Simulation summary

Calculations on the Sc-Ni compound ScNi2 in Fd-3m (-1% uniaxial strain along [001]) with DFT-HSE06 yield a density of electronic states g(E) within roughly 0.2 eV on either side of the Fermi level of 0.451 states/eV per atom.

With r²SCAN+SOC, we obtain for the Ag-Al compound Ag5Al2 in I4/mmm (at 2.5 GPa) a density of electronic states g(E) within roughly 0.2 eV on either side of the Fermi level of 0.217 states/eV per atom.

With TASK, we obtain for the scandium zirconium tantalum nitride Sc2ZrTaN4 in P2/m (+2.25% uniaxial strain along [001], other dimensions held) a density of electronic states g(E) within roughly 0.2 eV on either side of the Fermi level of 0.260 states/eV per atom.

Calculations on YbAg2 in Fd-3m with r²SCAN-L yield a density of electronic states g(E) within roughly 0.2 eV on either side of the Fermi level of 0.626 states/eV per atom.

With DFT-HSE06, we obtain for Pb2GeZnTe4 in Cmmm a density of electronic states g(E) within roughly 0.2 eV on either side of the Fermi level of 0.038 states/eV per atom.

With optB88-vdW, we obtain for InBAsSb in P4/mmm a density of electronic states g(E) within roughly 0.2 eV on either side of the Fermi level of 0.530 states/eV per atom and a mean magnitude of the group velocity on the Fermi surface of 9.063 10⁵ m/s.

With HISS, we obtain for CoPt3Ni4 in Imm2 (+2% biaxial strain in the (100) plane) (remark: doubtful: the cells may be in different spin or electronic states, so their differences needn't come from the stated change) a density of electronic states g(E) within roughly 0.2 eV on either side of the Fermi level of 0.254 states/eV per atom, a spin polarisation near the Fermi level of -33.58 % and a maximum site-projected spin moment of 2.426 Bohr magnetons.

Calculations on the Ag-Cu-Pd-Sn compound AgCuPdSn in Pmmm with SG4 yield a density of electronic states g(E) within roughly 0.2 eV on either side of the Fermi level of 0.366 states/eV per atom and a mean magnitude of the group velocity on the Fermi surface of 8.812 10⁵ m/s.

Calculations on Y4FeRuCo2 in Pm (+0.75% biaxial strain in the (010) plane) with DFT-r2SCAN yield a density of electronic states g(E) within roughly 0.2 eV on either side of the Fermi level of 0.796 states/eV per atom, a spin polarisation near the Fermi level of -39.82 % and a maximum site-projected spin moment of 2.196 Bohr magnetons.

With DFT-PBEsol, we obtain for the W-Fe-Ni compound WFe2Ni in P4/mmm (-0.8% biaxial strain in the (001) plane) a density of electronic states g(E) within roughly 0.2 eV on either side of the Fermi level of 0.831 states/eV per atom, a mean magnitude of the group velocity on the Fermi surface of 2.631 10⁵ m/s, a spin polarisation near the Fermi level of -33.59 %, a maximum site-projected spin moment of 1.008 Bohr magnetons, an E_MAE (easy axis > 0) of 0.100 meV atom⁻¹ and a magnetocrystalline anisotropy constant K (K > 0 for an easy axis) of 1.403 MJ/m³.

With DFT-PBEsol, we obtain for the Nb-Ir-Co-Cu compound NbIrCoCu in F-43m a density of electronic states g(E) within roughly 0.2 eV on either side of the Fermi level of 0.356 states/eV per atom and a mean magnitude of the group velocity on the Fermi surface of 3.181 10⁵ m/s.

Calculations on LaMnSiN in P4/nmm (-1.2% uniaxial strain along [001]) with DFT-HSE06 yield a density of electronic states g(E) within roughly 0.2 eV on either side of the Fermi level of 0.284 states/eV per atom, a spin polarisation near the Fermi level of -1.04 % and a maximum site-projected spin moment of 3.079 Bohr magnetons.

Calculations on Ti2CSb in P6_3/mmc with rev-vdW-DF2 yield a density of electronic states g(E) within roughly 0.2 eV on either side of the Fermi level of 0.708 states/eV per atom.

Calculations on the Nb-Al compound Nb8Al in I4/mmm with DFT-PBEsol yield a density of electronic states g(E) within roughly 0.2 eV on either side of the Fermi level of 1.016 states/eV per atom, a modulus of rigidity (Hill average) of 33.30 GPa, a VRH-averaged elastic modulus E of 93.95 GPa, an elastic modulus C11 of 210.0 GPa, an elastic modulus C12 of 175.9 GPa and an elastic modulus C13 of 141.1 GPa.

Calculations on LiHf2Cl6 in P-31m (at 0.5 GPa) with DFT-PBEsol yield a density of electronic states g(E) within roughly 0.2 eV on either side of the Fermi level of 0.754 states/eV per atom.

With OFR2, we obtain for Nb2CSe2 in R-3m (+2% biaxial strain in the (0001) plane, other dimensions held) (remark: doubtful: the average over energy may be far from the value at the Fermi level itself, and can even change the other way) a density of electronic states g(E) within roughly 0.2 eV on either side of the Fermi level of 0.256 states/eV per atom.

With DFT-PBEsol, we obtain for the Ir-Ni compound Ir7Ni3 in C2/m (+0.75% biaxial strain in the (001) plane) a density of electronic states g(E) within roughly 0.2 eV on either side of the Fermi level of 1.588 states/eV per atom, a spin polarisation near the Fermi level of 1.87 %, a maximum site-projected spin moment of 0.261 Bohr magnetons, a strain energy E_s of 2.466 meV atom⁻¹ and a mean in-plane stress (negative in compression) of 4.271 GPa.

With DFT-HSE06, we obtain for NbIr2Co in P4/mmm a density of electronic states g(E) within roughly 0.2 eV on either side of the Fermi level of 0.261 states/eV per atom and a mean magnitude of the group velocity on the Fermi surface of 7.249 10⁵ m/s.

Calculations on the barium gadolinium selenide BaGd2Se3 in P-3m1 with DFT-r2SCAN (remark: not the ground state) yield a density of electronic states g(E) within roughly 0.2 eV on either side of the Fermi level of 0.505 states/eV per atom, a spin polarisation near the Fermi level of -16.23 %, a modulus of rigidity (Hill average) of 32.67 GPa, a VRH-averaged elastic modulus E of 83.52 GPa, an elastic modulus C11 of 101.9 GPa and an elastic modulus C12 of 32.73 GPa.

Calculations on Zr3TiC2Sn2 in P3m1 (+3.6% uniaxial strain along [11-20], other dimensions held) with DFT-r2SCAN yield a density of electronic states g(E) within roughly 0.2 eV on either side of the Fermi level of 0.418 states/eV per atom, a strain energy E_s of 15.61 meV atom⁻¹ and a σ_uniaxial (tensile > 0) of 7.810 GPa.

Calculations on Hf2Ir2Co2InPb in P-4m2 (on the lattice of Hf2Ir2Co2InGa) with DFT-PBEsol yield a density of electronic states g(E) within roughly 0.2 eV on either side of the Fermi level of 0.704 states/eV per atom.

With DFT-PBEsol, we obtain for the Hf-Fe-Mg compound Hf2FeMg in P4/mmm a density of electronic states g(E) within roughly 0.2 eV on either side of the Fermi level of 1.092 states/eV per atom.

With DFT-HSE06, we obtain for the Zr-Pt-Pd-Ga compound Zr2PtPdGa2 in P-6m2 a density of electronic states g(E) within roughly 0.2 eV on either side of the Fermi level of 0.463 states/eV per atom.

With DFT-PBEsol, we obtain for the yttrium palladium telluride YPd5Te in P4/mmm a density of electronic states g(E) within roughly 0.2 eV on either side of the Fermi level of 0.396 states/eV per atom.